[DFT-r2SCAN] γ-Cu3Sn (No. 225): electronic DOS in a window of about ±0.2 eV centered on the Fermi energy = 0.200 states/eV per atom, average Fermi velocity = 13.13 10⁵ m/s